Computed values

Crystal, Symmetry, System, Theory, Result, experiment
PtCo3Ge2Si2, Pm, -, PET-OMat-S (machine-learned potential), bulk modulus 167 GPa, -
GeSiO4, Cmmm, -, mBJ, calculated band gap 4.8 eV, -
AlB3N4, Imm2, at 2 GPa, PBE+D3, calculated smallest direct gap 2.610 eV, -
body-centered cubic molybdenum, -, -, PBEsol, density of states within about 0.2 eV of the Fermi level 0.622 states/eV per atom; mean Fermi velocity 8.047 10⁵ m/s; shear modulus (Hill average) 128.8 GPa; Young's modulus (Hill average) 335.2 GPa; elastic constant C11 497.8 GPa; elastic constant C12 171.6 GPa, "shear modulus = 125.6 GPa, Young's modulus = 317 GPa (bcc, 294 K), C11 = 463.7 GPa (single crystal, 273 K), C12 = 172 GPa (single crystal, 293 K)"